We ran LAK with a full core hole on r2SCAN geometries on an O atom (neighbours Ga at 1.93 Å (which has 5 O), Zn at 2.03 Å (5 O), In at 2.12 Å (6 O), In at 2.28 Å (6 O)) in amorphous InGaZnO4 (cooled at 270 K/ps) (defect-free, quenched sample 5, rearranged to a lower form, 1 eV broadening, energy scale calibrated to ZnO's measured peak) (remark: not checked against measurements; a learned potential made the glass) and found that its peak cross-section of the O K-edge absorption (1st of 3 peaks) is 1.39 Mb, its peak cross-section of the O K-edge absorption (2nd of 3 peaks) is 0.61 Mb and its peak cross-section of the O K-edge absorption (3rd of 3 peaks) is 0.70 Mb.
We ran optB88-vdW//rev-vdW-DF2 on amidinate ligand loss from Al(N(CH₃)₂)2(Me-amd)* to give Al(N(CH₃)₂)2* and Me-amd* on Al/Ru-terminated RuAl(110) (Me-amd: N,N'-dimethylacetamidinate) (remark: this method puts whole depositions too far uphill) and found that its reaction energy (each species adsorbed separately) is -0.12 eV.
We ran r2SCAN-D4//ωB97X-D3(BJ) on the reactant complex (RC) of the protolysis Ta(NH₂)₂Cl₃(g) + NH₃(g) → Ta(NH₂)₃Cl₂(g) + HCl(g) (spin-zero state) (remark: not checked against measurements) and found that its enthalpy at 298 K relative to the separated reactants is -96.2 kJ/mol.
When O interstitial near the amorphous HfO₂/amorphous In₃GaZn₂O₈ interface (4.3 Å deep in a-In₃GaZn₂O₈ from interface 2, coordination 2 In + 2 Zn (q = +2), 3 In + 1 Zn (q = -2)) is calculated with HSE06 hybrid DFT (remark: one site in one model; a metastable level; the glass itself may hold the carrier; includes a wider rearrangement of the stack; not converged with the cell's size; this method missed its lab check), the transition level above valence band of amorphous HfO2 (-1/-2) is 1.01 eV and the transition level below conduction band of amorphous HfO2 (-1/-2) is 4.54 eV.
We ran rev-vdW-DF2 on COOH* on CO-precovered Ru(101̄5), 8.9 CO nm⁻² (slab area 1.35 × 10⁻¹⁴ cm² per cell) (remark: the layer rearranges into a higher form than its reference, and a lower one may exist; the search may have missed a lower arrangement of the layer) and found that its shortest bond from adsorbate O to surface Ru is 2.10 Å, its shortest bond from adsorbate C to surface Ru is 2.03 Å, its longest O-C bond length within the adsorbate is 1.32 Å and its O-H bond length within the adsorbate is 0.99 Å.
We ran HSE06 hybrid DFT on the (Hᵢ–Mg_{Si}) defect complex in β-Si₃N₄ (lowest-energy structure taken separately for each charge) (remark: not checked against measurements) and found that its lowest principal value of the elastic dipole (positive if it expands the crystal) (charge -1, Fermi level at the valence band top) is 12.3 eV, its middle principal value of the elastic dipole (positive if it expands the crystal) (charge -1, Fermi level at the valence band top) is 19.1 eV and its highest principal value of the elastic dipole (positive if it expands the crystal) (charge -1, Fermi level at the valence band top) is 21.2 eV.
When a single N adatom on bare CoSi2(111), ending in a Si-Co-Si trilayer is calculated with transition-state theory on r2SCAN+rVV10 (remark: this method missed its lab check on barriers; the prefactor is assumed, and may be tenfold off), the rate per path of hopping in the easiest direction (25 °C) is 12 s⁻¹, the rate per path of hopping in the easiest direction (100 °C) is 3500 s⁻¹, the rate per path of hopping in the easiest direction (250 °C) is 2.3e+06 s⁻¹ and the rate per path of hopping in the easiest direction (400 °C) is 9.2e+07 s⁻¹.
When an In atom (bonded to 6 O at 2.14 to 2.20 Å) in amorphous oxide with a metal composition of In:Ga:Zn = 2:1:2 (quenched sample no. 5, free of defects) is calculated with r2SCAN with semicore states (remark: such values missed their lab check, which had only other elements; a learned potential made the glass), the quadrupole coupling C_Q of ¹¹⁵In is 40 MHz.
We ran r2SCAN meta-GGA on α-Ga2O3 (R-3c) with F on 2.08% of the O sites (1.3×10²¹ cm⁻³) (periodic array of neutral dopants, at the undoped r2SCAN lattice, no spin-orbit coupling) (remark: the same calculation in HSE06 missed its lab check) and found that its theoretical change in the band gap (undoped host with as many electrons in jellium) is -0.018 eV, its optical effective mass (undoped host with as many electrons in jellium) is 0.437 m_e and its unscreened plasma energy (undoped host with as many electrons in jellium) is 2.02 eV.
When the etch step (*Ge)(*GeH)2Ge• + CH2F2(g) → (*Ge)(*GeH)2GeF + CH2F(g) (the dangling bond taking F from CH2F2) on (110) surface of germanium with every outermost atom terminated by a single hydrogen atom (simulation box with 1.36 nm² in-plane area) is calculated with r2SCAN+rVV10 (remark: not checked against measurements), the adsorption energy before reaction (negative if bound) is -0.18 eV, the reaction energy (from the separated reactants to the separated products) is 0.27 eV, the reaction energy (from the separated reactants to the adsorbed products, before desorption) is 0.14 eV and the desorption energy of the gaseous product is 0.13 eV.
When a Ga atom (bonded to 4 O; 3.54 Å from the defect) at interstitial H (charge -1; as H on metal; nearest metals Zn at 1.6 Å, Zn at 2.2 Å, Zn at 2.4 Å, Zn at 2.8 Å and Ga at 2.8 Å) in amorphous gallium zinc oxide with an atomic Ga:Zn ratio of 1:1 is calculated with LAK on r2SCAN geometries (remark: such values missed their lab check; a learned potential made the glass; usually not the lowest form at this charge; includes a lasting rearrangement of the glass), the quadrupole coupling C_Q of ⁷¹Ga is 25.5 MHz.
When gaseous GeMe3(NMe2) (name: (dimethylamino)trimethylgermane) is calculated with binary-encounter-Bethe (BEB) theory on Hartree-Fock orbitals with an ωB97M-V threshold (remark: this method missed its lab check), the peak total electron-impact ionization cross section is 20.0 Å².
When a free-standing (001) film of 6 cation layers cut from θ (C2/m) Al2O3 (indexed on a 11.8 × 2.9 × 5.6 Å cell, 2×1 cell, with 1 × (O added as a peroxide) on each face per 34 Å² cell) is calculated with one-shot HSE06 on r2SCAN+rVV10 orbitals and geometries (remark: not checked against measurements), the energy change from the bare film (per O added as a peroxide, taking up O2, negative if favorable) is -0.282 eV and the change in ionisation energy from the bare film (from the bulk band edge, mean of both faces) is -2.53 eV.
We ran r2SCAN meta-GGA on a free-standing 1.84 nm thick (001) film of PdSi (Pnma) (24 atomic layers, both faces Si-terminated and cut 0.73 Å above the next Pd layer, 300 K, current along [010], by projection on atomic spheres) and found that its share of the ballistic conductance (layer 7 from the top, Pd) is 5.8 %, its share of the ballistic conductance (layer 8 from the top, Si) is 2.3 %, its share of the ballistic conductance (layer 9 from the top, Si) is 2.1 %, its share of the ballistic conductance (layer 10 from the top, Pd) is 5.1 %, its share of the ballistic conductance (layer 11 from the top, Pd) is 5.5 % and its share of the ballistic conductance (layer 12 from the top, Si) is 2.1 %.
When arsenic-doped 2H-MoTe₂ (P63/mmc) at a doping level of 2.6×10²⁰ atoms/cm³ (1% Te-site substitution) (neutral dopants periodically arranged in the layered bulk, cell fixed to the undoped r2SCAN+rVV10 one, spin-orbit interaction omitted) is calculated with TASK on r2SCAN+rVV10 geometries (remark: not checked against measurements), the number of free holes per dopant is 1.
We ran LDA + Kubo-Greenwood on PBEsol geometries on random substitution of rhodium by hafnium in cubic Rh (Fm3̄m) (defect-to-lattice-site ratio 2.9:100, frozen ions, orientationally averaged) and found that its residual resistivity is 8.5 μΩ cm and its residual resistivity per defect concentration is 2.9 μΩ cm per % of sites.